rhombohedral In4Ga2AlP7 (#160) by DFT-r2SCAN -> orientationally averaged effective hole mass (harmonic average) 0.229 m_e
tetragonal K3In2Br5 (#139) by DFT-r2SCAN -> orientationally averaged effective hole mass (harmonic average) 0.447 m_e
tetragonal La4Cu4O4SSe3 (#99), +0.8% uniaxial strain parallel to [110] by DFT-r2SCAN -> orientationally averaged effective hole mass (harmonic average) 0.727 m_e, strain energy Es 0.457 meV/atom, stress along the uniaxial loading direction (positive for tension) 1.098 GPa
ordered SnS1.5Se0.5, two-dimensional structure by DFT-PBEsol -> orientationally averaged effective hole mass (harmonic average) 0.339 m_e
monoclinic Cs2CaMn2Te4 (#12), +2.4% biaxial strain parallel to (010) by DFT-r2SCAN (remark: doubtful) -> orientationally averaged effective hole mass (harmonic average) 0.613 m_e
RbLiTeBr4Cl2 (C2), on the lattice of CsLiTeBr4Cl2 by DFT-HSE06 (remark: doubtful) -> orientationally averaged effective hole mass (harmonic average) 5.212 m_e
Rb2TeCl4Br2 (I4/mmm) by DFT-r2SCAN -> orientationally averaged effective hole mass (harmonic average) 1.322 m_e
BaCaBiBr (R-3m), -4.5% uniaxial strain along [1-100], other dimensions held by LDA (VWN) -> orientationally averaged effective hole mass (harmonic average) 1.124 m_e
CsYbO2 (R-3m) by mBJ (remark: 4f levels left out) -> orientationally averaged effective hole mass (harmonic average) 1.323 m_e
monoclinic CsPF4 (#5) by SCAN (remark: doubtful) -> orientationally averaged effective hole mass (harmonic average) 5.426 m_e
orthorhombic HfO2 (#31), strained +2.25% in shear between [100] and [010] by TASK (remark: doubtful) -> orientationally averaged effective hole mass (harmonic average) 3.236 m_e
triclinic Ag2BiGaSe4 (#2), ordered P-1 structure by WC -> orientationally averaged effective hole mass (harmonic average) 0.629 m_e